Simulation summary

zinc-blende AlAs [F-43m], I on As's site by DD-RSH-CAM (remark: a charge may not be stable) → transition level above valence band (+2/+1) 1.77 eV, transition level below conduction band (+2/+1) 0.47 eV, transition level above valence band (+1/0) 1.85 eV, transition level below conduction band (+1/0) 0.38 eV
substitutional defect Cr_Hf in an unsupported 1T-HfS2 sheet one monolayer thick by HSE06 hybrid DFT (remark: a shallow level, mostly set by the cell's size; depends on the cell's size; one charge is never the lowest in HSE06 (negative U); such values missed their lab check) → transition level above valence band (0/-1) 0.26 eV, transition level below conduction band (0/-1) 1.92 eV, transition level relative to the vacuum level (0/-1) -6.79 eV
1T-ZrSe2 (monolayer, free-standing), defect: Cl adatom by HSE06 hybrid DFT (remark: a shallow level, mostly set by the cell's size; depends on the cell's size; one charge is never the lowest in HSE06 (negative U); such values missed their lab check) → transition level above valence band (0/-1) 0.19 eV, transition level below conduction band (0/-1) 1.02 eV, transition level relative to the vacuum level (0/-1) -5.99 eV
ZrO2 [#137], Cd substitutional on Zr by HSE06 hybrid DFT (remark: the host's gap may be too narrow) → transition level above valence band (0/-2) 1.52 eV, transition level below conduction band (0/-2) 4.22 eV